According to r2SCAN+rVV10, the etch step (*O)3Si(OH) + HF(g) + NH3(g) → (*O)3SiF + H2O(g) + NH3(g) (HF replacing OH, with NH3 as the proton's relay) on amorphous SiO₂ with a free OH density of 1.4 nm⁻² (at the Si that starts bonded to O at 1.62, O at 1.64, O at 1.64 and O at 1.66 Å, whose 1.62 Å bond breaks, 1.45 nm² cell) (remark: this method missed its lab check on barriers; a higher saddle may lie on the way; a lower path may exist; one patch of a glass that a learned potential made; one site of one small amorphous model; other bonds change too; the barrier may be largely the molecule's release from another site; the saddle covers only part of the step; the surface is metastable, as it has a lower form) has an activation barrier (from the adsorbed state) of 1.35 eV, a transition-state energy (relative to the separated reactants) of -0.82 eV and an overall barrier (largest rise from any state to a later one, desorption included) of 2.40 eV.